Simulation summary

BaCa2PN (space group Cc) was studied in r²SCAN, where its maximum thickness-extensional electromechanical coupling coefficient k_t² equals 13.0 %, its maximum longitudinal piezoelectric strain coefficient d equals 25.0 pC/N, its e_33,max equals 1.44 C m⁻², its largest longitudinal piezoelectric voltage constant (g_33,max) equals 103.9 mV m/N, its d_h equals 17.8 pC/N and its largest shear piezoelectric strain coefficient in any orientation equals 37.5 pC/N.
Within r²SCAN, BiLaO2Se (space group I4mm, no. 107) is found to have a maximum thickness-extensional electromechanical coupling coefficient k_t² of 14.1 % and an e_33,max of 2.32 C m⁻².